Calculated properties

We ran r²SCAN on hexagonal Au3Ca (space group P63/mmc, no. 194) and found that its Au 5d electron count per atom (filled states) is 9.8 and its Au 5d-band center vs. E_F (occupied states) is -4.36 eV.
When orthorhombic CuLaS3Sn (space group Pnma, no. 62) is calculated with r²SCAN, the formation enthalpy is -1.3 eV atom⁻¹.